Calculated properties

Within PBE, ordered Ga<sub>0.6</sub>Al<sub>0.4</sub>P [#119] is found to have an electron effective mass of 0.31 m_0. Within PBEsol, HfWN<sub>2</sub> [#156] (remark: doubtful: it includes the strain energy of another functional's geometry) is found to have a formation energy from the elements of -0.70 eV/atom.